Computed values

cubic FeSr2AsO6 (Fm-3m)
functional: HSE06
calculated band gap Eg: 3.28 eV

orthorhombic AlPd3Mg2 (Cmmm)
functional: r²SCAN
calculated band gap Eg: 0.00 eV

tetragonal Sc2Ba3O5Te (P4/mmm)
functional: HSE06
calculated band gap Eg: 2.73 eV

SrLaMnRuO6 (Pc)
functional: HSE06
calculated band gap Eg: 0.98 eV

monoclinic MgYKS3 (P21/m)
functional: r²SCAN+rVV10
calculated band gap Eg: 3.12 eV

monoclinic MnI2O6 (P21)
functional: HSE06
calculated band gap Eg: 3.40 eV

monoclinic TcNa3O4 (P2/c)
functional: HSE06
calculated band gap Eg: 1.42 eV

tetragonal Mn2WTa3 (P4/mmm)
functional: r²SCAN
calculated band gap Eg: 0.00 eV